amorphous Dy0.6Al0.4O1.5 on InP by r2SCAN with hybrid band edges (remark: a learned potential made the glass; this method failed its lab check; 4f levels left out) => CBM of the insulator relative to the semiconductor 2.722 eV, VBM of the semiconductor relative to the insulator 2.208 eV
Sb (0001) [R-3m] contact to CuBS2 (103) [I-42d] by r2SCAN+rVV10 with HSE06 band edges (remark: this method failed a lab check: a barrier's change between two metals on one substrate) => barrier height ΦBn 1.36 eV, barrier height ΦBp 1.38 eV